DFT results

DFT-PBEsol run on HfCo2Ni2Ga3 (P-4m2) (remark: doubtful: the cell and its end members may not have kept one structure) finished: energy of mixing from HfCo4Ga3 and HfNi4Ga3 in the P4/mmm structure = 19.39 meV/atom